Calculated properties

Within r²SCAN, cubic F6MgZr (remark: has imaginary modes) is found to have a highest polar LO phonon frequency of 665 1/cm.